Relaxed structures from a DFT study of a Si vacancy near the interface of Si3N4 on Si(111)

They can include metastable forms and reference structures, such as a clean host or a free molecule. Learned potentials proposed many of the starting structures, and made any amorphous part.

A periodic cell (H50N166Si343, charge -2), relaxed in HSE06:
559
Lattice="11.5491 13.3358 0 -11.5491 13.3358 0 -0.9832 0.6514 26.3475" pbc="T T T"
Si -4.114 19.839 0.448
Si 1.614 3.391 0.493
Si -4.107 6.502 0.451
Si -0.398 6.681 0.458
Si 3.613 6.92 0.545
Si 1.616 16.727 0.495
Si -0.404 20.023 0.465
Si 1.784 10.179 0.646
Si 3.613 20.266 0.574
Si -5.858 10.208 0.717
Si 5.688 10.202 0.706
Si -0.318 13.653 0.732
Si 11.233 13.655 0.736
Si -6.264 16.937 0.702
Si 5.287 16.938 0.705
Si 1.779 23.525 0.659
Si -8.053 13.53 0.782
Si 3.498 13.525 0.771
Si -2.222 10.239 0.926
Si -2.227 23.576 0.932
Si -2.198 3.386 0.997
Si -2.201 16.726 1
Si 7.493 13.523 1.147
Si 1.649 5.689 1.186
Si -4.055 13.527 1.153
Si 1.645 19.029 1.19
Si -0.228 8.997 1.261
Si -0.231 22.34 1.27
Si -4.069 8.854 1.392
Si 7.478 8.853 1.393
Si 3.687 9.097 1.444
Si -7.865 9.115 1.467
Si -9.967 12.405 1.509
Si 1.582 12.397 1.49
Si 5.473 12.403 1.545
Si -6.103 19.102 1.521
Si 5.451 19.104 1.526
Si -2.212 5.666 1.592
Si -6.077 12.408 1.553
Si -8.059 15.729 1.577
Si 3.493 15.725 1.571
Si -4.283 15.819 1.616
Si 7.27 15.817 1.611
Si -2.219 19.005 1.593
Si -0.216 2.418 1.725
Si -0.218 15.754 1.719
Si -2.109 12.427 1.802
Si 9.439 12.43 1.805
Si 1.672 5.703 3.674
Si -0.223 9.027 3.717
Si 1.671 19.049 3.675
Si -0.224 22.371 3.726
Si -4.101 9 3.794
Si 7.447 8.993 3.798
Si -7.915 9.095 3.838
Si 3.637 9.063 3.809
Si -2.189 5.728 3.935
Si -9.916 12.422 3.886
Si -6.064 12.431 3.896
Si 1.633 12.408 3.864
Si 5.487 12.421 3.888
Si -7.993 15.743 3.924
Si 3.56 15.742 3.917
Si -6.039 19.097 3.889
Si -2.199 19.066 3.934
Si 5.515 19.106 3.891
Si -0.237 2.4 4.038
Si -0.242 15.737 4.029
Si -4.165 15.773 3.955
Si 7.391 15.774 3.951
Si -2.121 12.407 4.084
Si 9.428 12.409 4.087
Si 1.693 7.919 4.54
Si 1.696 21.267 4.547
Si 3.568 4.637 4.648
Si -2.152 7.968 4.62
Si -4.127 11.268 4.607
Si 3.575 11.282 4.613
Si 7.426 11.263 4.606
Si 3.571 17.976 4.637
Si -2.147 21.305 4.627
Si -0.224 4.646 4.676
Si -6.027 7.981 4.682
Si 5.523 7.968 4.684
Si -0.214 11.224 4.688
Si -7.975 11.318 4.664
Si -6.067 14.642 4.726
Si 1.674 14.608 4.746
Si 5.49 14.639 4.713
Si -4.131 17.98 4.726
Si -0.23 17.987 4.66
Si 7.422 17.983 4.72
Si -0.214 24.567 4.703
Si -9.873 14.618 4.779
Si -2.216 14.659 4.754
Si 9.337 14.66 4.761
Si 1.688 7.923 6.935
Si 1.692 21.284 6.942
Si -0.243 4.631 7.049
Si 3.582 4.62 7.038
Si -6.042 7.995 7.036
Si -2.177 7.967 6.983
Si 5.504 7.967 7.039
Si -4.144 11.31 6.982
Si -0.237 11.289 7.028
Si 3.588 11.288 6.96
Si 7.409 11.296 6.981
Si -7.963 11.367 7.027
Si -0.258 17.973 7.028
Si 3.587 17.964 7.027
Si -2.175 21.301 6.992
Si -0.239 24.638 7.045
Si -4.105 4.645 7.066
Si -2.215 14.644 7.103
Si 1.677 14.628 7.092
Si 5.511 14.643 7.064
Si 9.339 14.646 7.111
Si -9.869 14.654 7.131
Si -6.049 14.656 7.078
Si -4.118 17.971 7.072
Si -2.205 10.202 7.714
Si 1.685 10.158 7.723
Si -2.2 23.533 7.73
Si 1.693 23.523 7.738
Si 3.593 6.825 7.824
Si -4.122 6.877 7.796
Si -0.248 6.856 7.765
Si -6.061 10.229 7.815
Si 5.498 10.2 7.806
Si -0.264 13.534 7.843
Si 3.609 13.487 7.8
Si -4.114 20.199 7.799
Si -0.234 20.195 7.768
Si 3.601 20.177 7.808
Si -2.186 3.528 7.883
Si 1.666 3.544 7.924
Si -11.809 13.546 7.87
Si -4.149 13.521 7.878
Si 7.408 13.509 7.873
Si -7.942 13.574 7.937
Si -6.028 16.867 7.889
Si -2.192 16.861 7.874
Si 1.655 16.87 7.853
Si 5.532 16.872 7.863
Si -2.212 10.215 10.036
Si 1.681 10.186 10.046
Si -0.243 6.849 10.107
Si -4.148 6.87 10.145
Si 3.627 13.478 10.134
Si -4.147 20.185 10.145
Si -0.237 20.19 10.117
Si -2.21 23.54 10.057
Si 1.693 23.58 10.059
Si 3.594 6.775 10.193
Si 5.487 10.192 10.171
Si -6.072 10.254 10.177
Si -11.8 13.597 10.244
Si -0.258 13.57 10.214
Si 1.644 16.877 10.23
Si 3.617 20.158 10.178
Si -2.193 3.508 10.263
Si 1.687 3.584 10.317
Si -4.16 13.525 10.274
Si 7.399 13.5 10.268
Si -7.93 13.702 10.316
Si -2.211 16.836 10.253
Si -6.013 16.871 10.273
Si 5.568 16.87 10.251
Si -0.276 9.103 10.713
Si -0.246 22.457 10.723
Si 3.551 9.02 10.833
Si -7.997 9.068 10.845
Si -4.124 9.114 10.842
Si 3.612 15.714 10.83
Si -2.209 5.779 10.872
Si -2.188 12.4 10.883
Si 1.689 12.405 10.871
Si 9.378 12.393 10.899
Si -9.832 12.469 10.903
Si -2.197 19.103 10.871
Si -4.11 22.408 10.859
Si 1.679 19.117 11.011
Si 1.632 5.812 11.096
Si -6.108 12.439 11.127
Si 5.471 12.37 11.109
Si -0.279 15.798 11.119
Si -5.999 19.07 11.111
Si 5.54 19.089 11.106
Si -0.256 2.488 11.153
Si -4.115 15.721 11.182
Si 7.45 15.705 11.163
Si -7.919 15.946 11.273
Si -0.306 9.091 13.001
Si -0.29 22.48 13.01
Si 3.429 8.98 13.142
Si 3.612 15.699 13.128
Si -2.23 5.841 13.192
Si -8.097 9.111 13.159
Si -4.187 9.149 13.161
Si 9.351 12.328 13.223
Si -2.171 12.364 13.205
Si 1.669 12.442 13.207
Si -9.85 12.617 13.228
Si -2.197 19.153 13.191
Si -4.238 22.315 13.18
Si 1.77 19.165 13.4
Si 1.883 5.706 13.465
Si 5.385 12.303 13.544
Si -6.185 12.443 13.548
Si -6.12 18.746 13.521
Si -0.292 2.616 13.585
Si 7.469 15.647 13.638
Si -0.283 15.91 13.555
Si 5.579 19.101 13.552
Si -4.042 15.637 13.667
Si -7.758 16.546 13.828
Si -2.228 8.086 13.87
Si -0.212 11.256 13.874
Si -2.194 21.399 13.868
Si -0.162 24.674 13.884
Si 5.324 7.879 13.992
Si 1.467 7.982 14.031
Si -6.139 8.134 13.989
Si 7.411 11.18 14.006
Si -4.142 11.33 14.005
Si 1.679 14.701 14.017
Si -0.248 5.112 14.143
Si 3.38 11.073 14.142
Si -9.748 14.934 14.051
Si 3.64 17.832 14.085
Si 1.514 21.431 14.064
Si -8.174 11.2 14.177
Si -0.254 18.38 14.192
Si -3.934 4.668 14.324
Si -1.996 14.406 14.3
Si 9.545 14.404 14.286
Si 5.324 14.545 14.327
Si -3.927 17.979 14.311
Si -6.259 14.686 14.379
H 7.582 11.02 15.484
H -3.949 11.115 15.471
N -1.903 8.246 15.591
N 5.334 8.603 15.585
N -6.175 8.723 15.618
N 0.149 11.217 15.612
N -7.986 16.917 15.56
N -1.875 21.563 15.59
N 0.152 24.578 15.629
N 1.962 14.79 15.727
N 3.537 17.219 15.688
N -0.574 5.891 15.795
N 1.008 8.419 15.77
N 2.996 10.431 15.794
N -8.551 10.48 15.818
N -9.603 14.656 15.766
H -4.398 15.371 15.807
H 7.113 15.462 15.794
N -0.551 19.21 15.811
N 1.03 21.781 15.792
N -1.692 13.574 15.862
N 9.841 13.58 15.856
N -3.473 4.8 16.021
H -2.187 9.146 15.964
N -3.456 18.118 16.018
H -2.169 22.461 15.958
N -6.735 14.44 16.138
N 4.783 14.569 16.059
H 6.085 8.255 16.175
H -5.409 8.389 16.196
Si -0.451 7.619 16.286
Si 1.32 10.08 16.29
H -10.055 13.933 16.314
Si 3.349 15.579 16.298
Si -0.428 20.954 16.299
Si 1.326 23.457 16.316
H 1.541 14.117 16.37
Si -8.208 15.389 16.367
H -0.323 3.165 16.615
Si -1.841 5.011 16.605
Si 4.296 9.534 16.587
Si -7.252 9.593 16.626
Si -1.841 18.339 16.622
Si -0.576 12.383 16.651
H -0.29 16.519 16.663
Si -0.592 25.735 16.667
N -1.282 3.394 16.841
N -4.333 15.512 16.815
N 7.162 15.57 16.805
N -1.261 16.726 16.854
Si -7.534 17.598 17.117
Si -2.765 13.36 17.209
Si 8.756 13.357 17.186
Si -4.436 17.222 17.219
N -4.469 12.983 17.32
N 7.036 13.002 17.261
Si 7.108 17.266 17.251
Si 4.033 17.722 17.278
Si -5.569 14.441 17.403
Si 5.942 14.48 17.365
N -5.938 17.838 17.416
H 3.257 7.595 17.473
H -3.387 7.873 17.537
H 3.51 12.389 17.549
N 5.635 17.934 17.516
H 3.229 20.979 17.508
H -3.365 21.222 17.528
H 2.027 5.446 17.558
N 5.227 10.537 17.643
H -8.026 12.417 17.594
N -6.323 10.566 17.697
N -1.861 11.9 17.672
N 0.663 13.04 17.718
H 2.006 18.767 17.671
N -1.895 25.236 17.657
N 3.657 8.483 17.767
N -10.92 13.029 17.766
N 3.665 21.85 17.792
N 2.97 5.448 17.928
N -8.309 16.142 17.891
N 3.265 16.203 17.886
N -0.723 8.15 18.034
N 0.99 10.38 18.002
Si 6.611 11.487 18.014
N 2.944 18.857 18.041
N -0.705 21.489 18.041
N 0.995 23.731 18.025
N -1.992 5.803 18.136
Si -4.923 11.489 18.065
N -1.984 19.145 18.143
H -11.2 13.904 18.196
H 0.31 13.861 18.202
Si -1.909 2.71 18.265
Si -1.898 16.045 18.278
Si -2.283 7.428 18.379
N -2.13 14.367 18.448
N 9.378 14.371 18.423
Si -2.272 20.771 18.38
N -3.684 10.347 18.543
N 7.85 10.351 18.522
N -8.327 12.148 18.524
N 3.221 12.123 18.484
N -3.378 3.603 18.634
N -3.374 16.935 18.627
Si -9.994 11.925 18.722
Si 1.556 11.909 18.689
H -1.442 5.384 18.875
H -1.475 18.712 18.904
Si 0.086 9.321 19.02
N -6.39 14.753 19.04
N 5.131 14.752 19.01
Si 0.089 22.67 19.035
H 0.144 3.506 19.13
Si 4.452 11.12 19.139
Si -2.292 11.207 19.14
Si -2.31 24.543 19.13
Si -7.093 11.147 19.189
H 0.145 16.871 19.152
Si -7.108 8.38 19.298
Si 4.441 8.355 19.265
N -0.599 2.882 19.411
N -5.417 8.108 19.381
Si -7.765 15.872 19.443
Si 3.771 15.882 19.445
N -0.591 16.237 19.427
N -5.415 21.435 19.359
N -5.655 12.045 19.511
N 5.875 12.041 19.459
H 7.326 14.408 19.535
Si 3.096 5.535 19.646
H -4.196 14.418 19.559
Si -4.191 9.239 19.684
Si 3.086 18.906 19.748
Si -4.202 22.577 19.665
Si -2.839 13.996 19.948
Si 8.687 13.995 19.929
H -9.901 15.116 19.929
H 1.639 15.087 19.922
N -3.072 7.763 19.991
N -1.193 10.144 20.004
N -3.071 21.107 19.983
N -1.204 23.488 20.002
N 3.704 7.086 20.084
N 3.71 20.458 20.146
Si -3.756 4.164 20.166
N 4.128 9.784 20.236
Si -5.959 13.566 20.189
Si 5.582 13.558 20.155
N -7.47 17.481 20.238
Si -3.754 17.5 20.158
N -4.936 5.404 20.297
N 1.186 8.97 20.333
N -7.424 9.804 20.275
N -2.941 12.319 20.32
N 8.588 12.32 20.305
N 4.07 17.487 20.273
N -4.939 18.738 20.271
N 1.516 11.94 20.427
N 1.182 22.327 20.357
N 1.534 6.067 20.479
Si -4.714 7.004 20.473
N -10.03 11.952 20.458
N -9.084 15.293 20.507
N 2.449 15.308 20.494
N 1.536 19.435 20.543
Si -4.711 20.336 20.457
Si 2.211 7.647 20.785
H -2.46 7.862 20.805
Si 2.208 21.018 20.831
H -2.466 21.212 20.801
N -2.266 4.504 20.932
N -2.267 17.851 20.934
Si -1.173 3.144 20.981
Si -1.171 16.492 20.996
N 9.176 15.138 21.145
N -4.335 9.921 21.22
N 7.207 9.922 21.203
N -2.362 15.148 21.162
N -4.769 16.566 21.225
N 6.775 16.558 21.225
Si -6.041 17.738 21.203
Si 5.514 17.736 21.222
Si 1.367 10.456 21.348
N -7.166 12.946 21.289
N 4.375 12.947 21.259
Si 1.366 23.809 21.378
Si -8.771 12.498 21.631
Si 2.773 12.488 21.606
N -4.962 13.978 21.58
N 6.579 13.97 21.554
Si -3.797 11.536 21.712
Si 7.738 11.538 21.699
N 0.324 3.892 21.77
Si -1.328 10.084 21.776
N 0.33 17.248 21.788
Si -1.336 23.433 21.777
Si 0.673 5.55 21.859
Si 0.665 18.906 21.906
Si -7.777 9.637 22.038
Si 3.773 9.62 22
Si -3.927 15.294 21.969
Si 7.617 15.282 21.962
N -5.012 7.342 22.147
N -5.01 20.676 22.131
Si -9.453 15.278 22.213
Si 2.089 15.281 22.206
N 2.742 8.223 22.336
N -8.806 10.921 22.35
N 2.748 10.906 22.314
N 2.727 21.587 22.381
Si -2.107 5.02 22.518
N -0.825 6.187 22.508
Si -4.939 8.965 22.546
N 0.16 10.414 22.506
Si -2.113 18.366 22.522
N -0.839 19.541 22.522
Si -4.941 22.299 22.529
N 0.146 23.767 22.519
N -2.417 11.149 22.599
Si -6.042 13.13 22.586
Si 5.494 13.129 22.56
N -2.431 24.496 22.592
N -1.929 8.679 22.748
N -9.109 13.662 22.788
N 2.436 13.659 22.763
N -1.938 22.029 22.752
N -6.351 18.31 22.858
N 5.203 18.307 22.872
H 2.622 5.475 23.044
N 5.08 9.534 23.042
N -5.002 11.878 23.011
N 6.528 11.875 22.992
N -6.462 9.541 23.067
H 2.597 18.813 23.122
N 1.701 5.862 23.236
N -10.925 15.257 23.196
N 0.619 15.257 23.192
N 3.346 16.015 23.25
N -3.476 5.501 23.32
N -8.197 16.016 23.255
N -3.483 18.84 23.322
N 1.679 19.217 23.291
N -1.589 3.606 23.409
Si -5.075 6.098 23.387
N -1.589 16.952 23.413
Si -5.082 19.436 23.378
Si 0.108 3.522 23.481
Si 0.107 16.858 23.489
Si -1.053 7.456 23.637
Si 1.984 7.519 23.739
N -3.726 15.243 23.669
N 7.82 15.231 23.662
Si -1.068 20.809 23.651
Si -2.634 9.901 23.782
Si 1.968 20.877 23.779
Si -2.648 23.252 23.779
N -6.567 13.902 24.027
N 4.975 13.897 24.006
Si -8.235 14.408 24.04
Si 3.308 14.4 24.024
Si -7.141 17.182 24
Si 4.407 17.176 24.004
N 0.441 8.186 24.113
N -4.252 9.519 24.078
Si -5.591 10.643 24.072
Si 5.939 10.639 24.052
N 0.421 21.542 24.136
N -4.265 22.859 24.065
Si 0.199 9.922 24.164
Si 0.18 23.278 24.177
Si -2.414 2.663 24.588
Si -5.176 14.866 24.565
Si 6.368 14.853 24.556
Si -2.415 16.008 24.592
H 3.909 7.936 24.944
N -1.368 10.135 24.9
Si -10.944 15.057 24.904
Si 0.603 15.051 24.901
N -5.933 16.322 24.881
N 5.609 16.307 24.881
N -1.39 23.492 24.904
Si -3.179 5.693 25.001
H -9.544 11.2 24.962
H 2.03 11.167 24.959
Si -3.19 19.037 25.003
H 3.892 21.321 24.968
N -1.849 6.862 25.124
N 2.962 7.633 25.147
N -4.812 19.784 25.146
N -1.864 20.21 25.132
N 0.641 3.496 25.159
N -4.8 6.443 25.152
H -6.582 12.246 25.217
H 4.955 12.239 25.205
N 0.645 16.825 25.163
H -5.252 16.997 25.221
H 6.291 16.98 25.226
N 2.956 20.99 25.177
N 1.133 10.812 25.259
H -1.406 11.058 25.313
H -8.181 18.888 25.314
H 3.389 18.899 25.317
N 1.117 24.166 25.271
H -1.431 24.413 25.32
N -1.182 1.474 25.357
N -6.472 11.245 25.382
N 5.063 11.237 25.367
N -9.374 14.335 25.394
N 2.174 14.326 25.381
N -1.184 14.812 25.355
N -7.662 18.022 25.388
N 3.892 18.024 25.39
N -3.001 4.029 25.597
H -3.867 13.336 25.617
H 7.679 13.323 25.614
N -3.004 17.374 25.6
H -3.388 11.274 25.833
H 8.147 11.274 25.841
N -4.46 14.114 25.872
N 7.08 14.098 25.864
